Computed values

Within HISS, Hf-site Tc in monoclinic hafnium oxide (space group P2_1/c) (net spin moment: 1 μB for charge +2, 2 μB for charge +1) (remark: the host also self-traps holes; such values missed their lab check) is found to have a classical (Franck-Condon) emission energy for radiative hole capture at charge +1 of 0.13 eV and a vertical photoionization energy for hole emission from charge state +2 of 2.25 eV.